Simulation summary

crystal & symmetry & method & ω_p,intra [eV] \\
\hline
Ti5N2 & C2/c & r²SCAN, from the optical spectrum & 2.07 \\
TbAl2C2 & P-3m1 & r²SCAN, from the optical spectrum & 4.95 \\